With r2SCAN meta-GGA, we obtain for Be2Ge2SbP3 (space group C2) a formation enthalpy of -0.20 eV per atom.
Calculations on BaSeO4 (space group Pnma) with r2SCAN meta-GGA yield a formation enthalpy of -1.88 eV per atom. As measured, it has a formation enthalpy of -280 kcal/mol (298 K).
With r2SCAN meta-GGA, we obtain for YNi2Al5 (space group Immm, No. 71) a formation enthalpy of -0.61 eV per atom.
With r2SCAN meta-GGA, we obtain for Pr2InH2 (space group I4/mmm, No. 139) a formation enthalpy of -0.71 eV per atom.
With r2SCAN+rVV10, we obtain for SiSe (space group Cmc21) a formation enthalpy of -0.33 eV per atom.
With r2SCAN meta-GGA, we obtain for AlSiP (space group P3m1, No. 156) (treated as non-magnetic) a formation enthalpy of -0.47 eV per atom.
Calculations on double perovskite NaCa2IO6 with r2SCAN+rVV10 yield a formation enthalpy of -2.05 eV per atom.
Calculations on HfZr5C5 (space group Cm, No. 8) with r2SCAN meta-GGA yield a formation enthalpy of -0.98 eV per atom.